gas-phase dissociation Bi(NMe2)2⁺ → Bi(NMe2)⁺ + NMe2 / ωB97M-V//ωB97X-D3(BJ) (remark: not checked against measurements) / 0 K dissociation energy 2.11 eV
solution-phase equilibrium [TaOF3(OH)(H2O)]⁻ ⇄ [TaOF3(OH)2]²⁻ + H⁺ (solvent: water) / DLPNO-CCSD(T)/CBS//B3LYP-D4 plus ωB97M-V/SMD solvation with no outer waters and a literature proton hydration energy (remark: the same calculation in ωB97M-V/SMD missed its lab check; the method's mean absolute error on like measurements is 4.4 log units) / pK_a at 25 °C 12.1
amorphous Ga-Zn mixed oxide with a molar Ga-to-Zn ratio of 1:1, Ga atom (bonded to 4 O; 3.68 Å from the defect) at an O vacancy holding two H (charge 0; as two H on metals; the missing O was bonded to 2 Ga and 1 Zn; nearest metals Ga at 1.8 Å, Zn at 1.9 Å, Ga at 2.2 Å, Zn at 3.2 Å and Ga at 3.2 Å) / HSE06 on r2SCAN geometries (remark: such values missed their lab check; a learned potential made the glass) / ⁷¹Ga quadrupole coupling C_Q (eQV_zz/h) 18.4 MHz
homogeneous gas reaction in which SiH2Cl2 and Al(CH3)3 swap ligands to yield SiH2ClCH3 and Al(CH3)2Cl / transition-state theory with Eckart tunneling on PW6B95-D3(BJ)//ωB97X-D3(BJ) (remark: not checked against measurements) / log10 of the bimolecular rate constant in cm³/(molecule·s) at 100 °C (high-pressure limit) -22.9 / log10 of the bimolecular rate constant in cm³/(molecule·s) at 200 °C (high-pressure limit) -21.2 / log10 of the bimolecular rate constant in cm³/(molecule·s) at 300 °C (high-pressure limit) -20.1 / log10 of the bimolecular rate constant in cm³/(molecule·s) at 400 °C (high-pressure limit) -19.2
beta-gallia (C2/m), Al_Ga-Si_Ga complex, charge +1, on the Ga site with 6 O at 1.94 to 2.07 Å and the Ga site with 4 O at 1.84 to 1.87 Å, atom: Si with 4 O at 1.65 to 1.66 Å, part of the defect / r2SCAN ΔSCF (remark: such values missed their lab check; the frozen core may make Si's shifts 10 to 20% too large) / ΔEB(Si 2p) relative to Si_Ga (q = +1) 0.00 eV / Si 2p initial-state CLS vs. Si_Ga (q = +1) -0.01 eV / final-state component of the Si 2p CLS (vs. Si_Ga with q = +1) 0.01 eV
SiCl3* → SiCl2* + Cl* on W(110) / rev-vdW-DF2 (remark: not checked against measurements) / reaction energy for separately adsorbed reactants and products -0.83 eV
the gas-phase dissociative ionization e⁻ + Mg(NEtMe)(OH) → Mg(OH) + NEtMe⁺ (rearranged) + 2 e⁻ / r2SCAN-D4//ωB97X-D3(BJ) (remark: not checked against measurements) / thermochemical threshold at 0 K 8.01 eV
gas-phase reaction CoF2 → CoF + F / a collision-limit estimate on ωB97M-V//PBE0-D3(BJ) (remark: not checked against measurements; spin-contaminated) / log10 of the upper limit to the high-pressure-limit rate constant (s⁻¹) at 200 °C -40.6 / log10 of the upper limit to the high-pressure-limit rate constant (s⁻¹) at 300 °C -30.6 / log10 of the upper limit to the high-pressure-limit rate constant (s⁻¹) at 400 °C -23.6
amorphous SiO2 with 4.1 OH per nm², reaction O-H* + Ru(tmm)(CO)3 → O-Ru(CO)3(tmm·H)* (Ru(tmm)(CO)3 = tricarbonyl(trimethylenemethane)ruthenium) at a full inhibitor layer of 1,3-dimethylimidazol-2-ylidene (bound by IMe + H* → C5H9N2*; 0.7 per nm²), 1.45 nm² cell / r2SCAN+rVV10 (remark: not checked against measurements; one patch of a glass that a learned potential made; the slab has a lower form) / ETS relative to the separated reactants 0.57 eV / activation energy from the adsorbed state 1.28 eV / change in transition-state energy on inhibition, inhibited minus uninhibited, most favourable site on each surface 0.40 eV / final-state energy with products adsorbed, relative to reactants at infinite separation -0.53 eV
O vacancy in TiN(001)/m-HfO2(010)/TiN(001), in m-HfO2, 4.2 Å from the outermost atomic plane of the electrode at interface 2, coordinated by 3 Hf, 9.4×10¹³ cm⁻² / LAK (remark: one site in one model; includes another atom's leaving its site; not checked against measurements) / ΔEf at the gate-electrode Fermi level, O2 molecules as reference 6.33 eV / scavenging reaction energy, this site's O to an inner N site of the electrode with the N pushed interface-ward or into the interface, negative if favorable 6.59 eV / E_scav(O), this site → pre-existing V_N in the electrode (negative = exothermic) 1.89 eV / segregation energy of this site's O to the nearer interface (negative = segregation favored) 0.81 eV
amorphous InGaZnO4 of low density (5.53 g/cm³), O atom (of a hydroxyl; neighbours In at 2.09 Å (which has 5 O), In at 2.14 Å (6 O), In at 2.52 Å (7 O); H at 0.996 Å; 1.0 Å from the defect) at interstitial H (charge +1; as a hydroxyl; nearest metals Zn at 2.5 Å, In at 2.6 Å, In at 2.6 Å, In at 2.7 Å and Ga at 2.9 Å), 1 eV broadening, energy scale calibrated to ZnO's measured peak / LAK with a full core hole on r2SCAN geometries (remark: not checked against measurements; a learned potential made the glass) / oxygen K-edge photoabsorption cross section at peak 1 of 2 0.64 Mb / σ_peak (O K-edge, 2nd of 2 peaks) 1.34 Mb
pristine monoclinic ZrO2(-111) slab after swapping 6.8 O atoms per nm² for 2 Cl atoms each, 1.33 nm² surface cell / r2SCAN+rVV10 (remark: a rebuilt layer, which a real surface needn't reach) / E_VBM − E_vac of the slab -7.99 eV / LUMO level of the slab relative to vacuum -4.54 eV
the asymmetric 48.9° grain boundary (1 -4 0)/(-10 -2 7) (Σ51) in CsCl-type OsAl / DFT (PBEsol) (remark: not checked against measurements; a lower structure may exist) / grain boundary energy 1.51 J m-2
Ru(0001) with adsorbed BHF2 / rev-vdW-DF2 / zero-point energy change on adsorption (ΔZPE) -0.05 eV / net Bader charge of the adsorbate -0.31 e / work function shift on adsorption at 1 adsorbate per 1.02 nm² 0.18 eV / top harmonic vibrational frequency of the adsorbed species 1780 cm⁻¹
Si(100)-(2×1) with two H per dimer, one on each dimer atom, reaction Si-H* + SiMe3(NMe2) → Si-SiMe3* + HNMe2 (SiMe3(NMe2) = (dimethylamino)trimethylsilane), 10 Pa gas pressure, 1.18 nm² cell / transition-state theory on HSE06-D3(BJ)//r2SCAN+rVV10 (remark: r2SCAN+rVV10 missed its lab check on sticking probabilities) / Arrhenius activation energy of the reaction from the adsorbed state at 250 °C 1.22 eV / log10 k_fwd (k_fwd in s⁻¹, adsorbed reactant) at 250 °C -0.7 / log10 of the rate constant of the reverse reaction in s⁻¹ at 250 °C 0.0 / log10 of the reactive sticking coefficient at 250 °C -13.4
(Mg, Zr)-codoped w-GaN with Mg on 8.33% and Zr on 8.33% of cation sites, fully relaxed Ga40Mg4Zr4N48 supercell, one special quasi-random structure / r2SCAN+rVV10 / average Born effective charge of N perpendicular to the c axis -2.69 e / mean Z*zz of N (z ∥ c) -2.86 e
gas-phase dissociative ionization e⁻ + TiMeCl2 → TiMeCl + Cl⁺ + 2 e⁻ / CCSD(T)//ωB97X-D3(BJ) (remark: not checked against measurements) / thermochemical threshold at 0 K 17.80 eV
gas-phase dissociative ionization e⁻ + AlMe2(NSi2H6) → AlMe(NSi2H6) + CH3⁺ + 2 e⁻ / PBE0-D3(BJ)//ωB97X-D3(BJ) (remark: not checked against measurements) / thermochemical threshold at 0 K 13.41 eV
an O vacancy with 2 N in place of 2 O beside it near the interface of amorphous SiO2 on amorphous InGaZnO4 (model 2), 6.6 Å into the amorphous InGaZnO4 from interface 1 / HISS (remark: one site in one model; the glass itself may hold the carrier; the defect moves or rebonds away from this site; an unsure charge correction; the same calculation in HSE06 missed its lab check) / +3/+2 CTL referenced to the VBM of amorphous InGaZnO4 2.66 eV / +2/0 CTL referenced to the VBM of amorphous InGaZnO4 3.41 eV
niobium trialuminide (I4/mmm), randomly distributed substitutional Nb on Al sites, tetragonal D022, Al-site defect fraction 8%, equivalent to 6.2 in every 100 lattice sites / DFT (PBEsol) / closest Nb···Nb contact 2.57 Å / smallest separation between any niobium atom and its nearest aluminum neighbour 2.65 Å / closest Al···Al contact 2.66 Å
gas-phase ligand exchange Ru(C2H5)Cp(CO)2 + SiH2Cl2 → RuCpCl(CO)2 + SiH2ClCH2CH3 / transition-state theory with Eckart tunneling on PW6B95-D3(BJ)//ωB97X-D3(BJ) (remark: not checked against measurements; part of the path wasn't followed, so the barrier may be higher) / log10 of the bimolecular rate constant in cm³/(molecule·s) at 100 °C (high-pressure limit) -32.4 / log10 of the bimolecular rate constant in cm³/(molecule·s) at 200 °C (high-pressure limit) -28.8 / log10 of the bimolecular rate constant in cm³/(molecule·s) at 300 °C (high-pressure limit) -26.4 / log10 of the bimolecular rate constant in cm³/(molecule·s) at 400 °C (high-pressure limit) -24.7
ZnO (space group P6_3mc) doped with 8.8×10²⁰ cm⁻³ of Sb replacing 2.08% of the Zn atoms, ordered doping, neutral 3m-symmetry centers, lattice parameters constrained to undoped r2SCAN values, excluding spin-orbit coupling / TASK on r2SCAN geometries (remark: not checked against measurements; another form is close in energy, and other methods may prefer it) / EF relative to the CB edge (undoped host, rigid bands, equal number of added electrons) 0.979 eV / DOS at the Fermi level in the rigid-band approximation (undoped host, same electron density) 1.7e+21 per eV per cm³
ZrO2 (Pca2₁) doped with Ge at 6.25% of the cation sublattice, in-plane lattice fixed to the polar phase's (001) plane at -3% biaxial strain, most stable orientation of this phase, one Zr30Ge2O64 special quasirandom structure / r2SCAN meta-GGA (remark: not checked against measurements) / ΔE relative to the polar Pca2_1 film -48.3 meV per formula unit
GeSi3 (P-4m2), Te on Ge's site, an ordered alloy, with the pure elements as reservoirs / rev-vdW-DF2 with HSE06 band edges (remark: not checked against measurements) / defect formation energy at mid-gap 1.83 eV / most stable charge state with the Fermi level at midgap 2 e
Cd2Sr (Imma), structure optimized with r2SCAN, axes chosen so that c > b > a / HSE06 hybrid DFT / product of bulk resistivity and electron mean free path for current along a, with constant mean free path 19.0 ×10⁻¹⁶ Ω m² / b-axis ρ₀λ figure of merit in the constant-mean-free-path approximation 20.9 ×10⁻¹⁶ Ω m² / ρλ along the c axis at constant λ 19.7 ×10⁻¹⁶ Ω m² / resistivity-mean free path product ρλ in the constant-λ approximation (from the orientationally averaged conductivity) 19.8 ×10⁻¹⁶ Ω m²
weberite-type Ag2O7Te2, r2SCAN-optimized geometry with lattice parameters a < c < b / r2SCAN + Boltzmann transport with a constant mean free path (remark: not checked against measurements; its Fermi surface is small, so slight doping could change this greatly; it has a gap, or nearly one, in some functional, so may be no metal) / transverse ordinary magnetoresistance Δρ/ρ0 (three-axis mean, B × mean free path = 100 T·nm) 1.9 % / transverse ordinary magnetoresistance Δρ/ρ0 (three-axis mean, B × mean free path = 1000 T·nm) 72 % / orbital Δρ/ρ (B ∥ I, three-axis average, Bℓ = 100 T nm) 0.52 % / orbital Δρ/ρ (B ∥ I, three-axis average, Bℓ = 1000 T nm) 4.2 %
rubidium–mercury neutral-atom pair in isolation, lowest potential curve found, separated-atom asymptote set to zero / scalar-relativistic r2SCAN (remark: not checked against measurements) / interaction energy ΔE_int at 0.35 Å 10074.7 eV / interaction energy ΔE_int at 0.4 Å 6955.3 eV / interaction energy ΔE_int at 0.45 Å 4896.8 eV / interaction energy ΔE_int at 0.5 Å 3482.6 eV / interaction energy ΔE_int at 0.6 Å 1882.2 eV / interaction energy ΔE_int at 0.7 Å 1101.6 eV
isolated Cu adatom on Al(110) / r2SCAN+rVV10 (remark: this method missed its lab check on metal adatoms; one such structure, met by chance) / ΔE_ads relative to the free atom, after incorporation into or rearrangement of the surface -4.195 eV
diamond (carbon), Ag_C, neutral defect with 3 unpaired electrons, concentration 1 × 10²⁰ cm⁻³ / HSE06 (partly with r2SCAN force constants) + T-matrix and Boltzmann transport (remark: the same calculation in r2SCAN missed its lab check; leaves out scattering by the defect's spin or reorientation; from a small supercell, whose images affect the defect strongly) / average phonon-defect relaxation rate 1/τ at 4 THz, force-constant change only 0.33 ns⁻¹ / average phonon-defect relaxation rate 1/τ at 6 THz, force-constant change only 1.9 ns⁻¹ / average phonon-defect relaxation rate 1/τ at 8 THz, force-constant change only 7.9 ns⁻¹ / average phonon-defect relaxation rate 1/τ at 12 THz, force-constant change only 290 ns⁻¹ / average phonon-defect relaxation rate 1/τ at 16 THz, force-constant change only 120 ns⁻¹ / average phonon-defect relaxation rate 1/τ at 24 THz, force-constant change only 100 ns⁻¹
the gas-phase reaction CH3CH(CH3)NCCH2 → CH3CHCH2 + CH2CNH / transition-state theory on ωB97M-V with Lindemann falloff (remark: this method missed its lab check on main-group rates) / common logarithm of the gas-phase rate coefficient in s⁻¹ at 300 °C, N2 pressure 100 Pa -11.4
one Mo atom on free-standing monolayer 1H-MoSe2 with two Se vacancies, one in each face and as close as they can be / r2SCAN+rVV10 (remark: this method missed its lab check) / maximum binding energy over all sites, relative to the free atom (positive = bound) 3.83 eV / ΔETS for atom permeation, referenced to the gas-phase atom -2.16 eV / formation energy at the most stable site, referenced to bulk Mo 2.16 eV / E_f of the penetration transition state (μ_Mo = bulk Mo) 3.83 eV / ΔE_min (ref. adatom on pristine sheet) -2.86 eV / ETS for penetration vs. adatom on the pristine sheet -1.19 eV
the gas-phase dissociation SiH2(OtBu)⁺ → SiH2⁺ + OtBu / ωB97M-V//ωB97X-D3(BJ) (remark: not checked against measurements) / 0 K dissociation energy 6.14 eV